Pt3TeSSe4 in Cm / LDA (remark: doubtful: it includes the strain energy of another functional's geometry) / mixing energy relative to Pt3S2Se4 and Pt3Te2Se4 in the Cm structure 11.82 meV per atom